Calculated properties

vdW-DF predicts that the (010) surface of LaTaN2O [Pbcm] (11.2 Å film) has a CBM depth below vacuum of 3.38 eV.
PET-OMat-S (machine-learned potential) predicts that Mo2C [Pnnm] has a formation energy from the elements of -0.19 eV per atom. Measurements on Mo2C (phase not stated) find a formation enthalpy of -11 kcal/mol (298 K, combustion calorimetry).
DFT-HSE06 predicts that the (110) facet of CsCl-type FeSi (13.5 Å film) has a work function Φ of 4.94 eV.
PBEsol+DMFT predicts that a neutral copper-site vacancy (V_Cu) in Al4Cu2Co [R-3m, No. 166] (28-atom cell) has a largest paramagnetic-state d-shell local moment at long times of 0.384 μB and a largest instantaneous d-shell magnetic moment of 1.411 μB.
rev-vdW-DF2 predicts that a (100) film of Au4BaAs2 (about 12 Å thick (on the ordered crystal's own axes)) has a density of electronic states g(E) within roughly 0.2 eV on either side of the Fermi level of 0.325 states/eV per atom.
DFT-HSE06 predicts that substitutional indium on the magnesium site (In_Mg) (6-fold site) in majindeite (Mo3Mg2O8) (1 in 4) (remark: doubtful: a label or description may not fit the structure that was computed) has a calculated widest gap in the density of states around EF of 1.377 eV and a calculated energy gap between occupied and unoccupied states of 0.000 eV.
vdW-DF3-opt2 predicts that a neutral hafnium-site vacancy (v_Hf) (site 3 of 3) in VHf6C7 [C2/m, No. 12] (42-atom cell, from the pure elements) (remark: doubtful: it includes the strain energy of another functional's geometry) has a defect formation energy of 8.40 eV.
DFT-r2SCAN gives Pd8Al7Ir [P1] (middle pair) a shortest Ir–Ir distance of 4.351 Å.
DFT-PBEsol gives the (110) facet of RhAgCs2F6 [Fm-3m, No. 225] (12.4 Å film) an E_surf of 0.38 J/m².
DFT-r2SCAN gives the (11-20) facet of LaLi2NaP2 [P-3m1, No. 164] (10.7 Å film) a CBM depth below vacuum of 2.58 eV.
DFT-HSE06 gives substitutional sulfur on the oxygen site (S_O) (site 1 of 9) in breyite (CaSiO3) (1 in 36) (remark: doubtful: it includes the strain energy of another functional's geometry) a ΔE_sub of 3.90 eV.
optPBE-vdW gives substitutional niobium on the zirconium site (Nb_Zr) (18-fold site) in Co12Zr2P7 [P-6, No. 174] (1 in 4) a density of electronic states g(E) within roughly 0.4 eV on either side of the Fermi level of 0.766 states/eV per atom, a DOS spin polarization near EF of -17.56 %, a net spin magnetization integrated over the cell of 10.97 μB and a largest local magnetic moment (spin contribution) of 0.769 μB.
DFT-r2SCAN gives a neutral tantalum-on-gallium antisite (Ta_Ga) in GaNiTa [F-43m, No. 216] (24-atom cell) a mean outward relaxation of the nearest neighbours around the defect of 0.012 Å and a maximum host-atom displacement Δr_max of 0.043 Å.
MACE-MPA-0 (machine-learned potential) gives substitutional bromine on the selenium site (Br_Se) in SnCd2Se4 [I-42m, No. 121] (1 in 20) a ΔE_sub of -0.42 eV.
r2SCAN+rVV10 gives the (11-20) facet of NiPdF6 [R-3, No. 148] (7.4 Å film) an IP of 8.67 eV.
PET-OMat-S (machine-learned potential) predicts that Sn2Cu2AuPd [Imma, No. 74] has a transverse sound velocity vt of the polycrystalline aggregate of 1.300 km s⁻¹ and a ΘD (elastic) of 167.3 K.
DFT-HSE06 gives the (010) facet of SnBi2FeO6 [P21/c, No. 14] (9.0 Å film) an IP of 5.76 eV.
TM predicts that the (10-11) surface of In3Se2 [R-3m] (7.0 Å film) has a density of electronic states g(E) within roughly 0.2 eV on either side of the Fermi level of 0.497 states/eV per atom.
DFT-HSE06 predicts that the (100) facet of Ni3CoFe [I4mm, No. 107] (4.9 Å film) (remark: doubtful: the cells may be in different spin or electronic states, so their differences needn't come from the stated change) has a magnetic moment per atom of 1.58 μ_B/atom.
DFT (LDA) predicts that the (11-20) surface of IrPd5 [P-6m2] (5.5 Å film) has a work function Φ of 5.33 eV.
DFT-HSE06 predicts that a neutral zirconium-on-germanium antisite (Zr_Ge) in Cu2Zr2GeSiSb2 [P-4m2, No. 115] (32-atom cell, from the pure elements) (remark: doubtful: it includes the strain energy of another functional's geometry) has a defect formation energy of 2.34 eV.
DFT-PBEsol gives substitutional carbon on the phosphorus site (C_P) in Ti4N2PSb [P-6m2, No. 187] (1 in 4) a density of electronic states g(E) within roughly 0.4 eV on either side of the Fermi level of 0.582 states/eV per atom.
DFT-HSE06 predicts that the (100) facet of Ga2MgSiN4 [I-42m, No. 121] (11.4 Å film) (remark: doubtful: it includes the strain energy of another functional's geometry) has an E_surf of 3.49 J/m².
WC predicts that the (101) facet of Zn2Cu4Ca [I4/mmm, No. 139] (7.8 Å film) has a density of electronic states g(E) within roughly 0.2 eV on either side of the Fermi level of 0.420 states/eV per atom.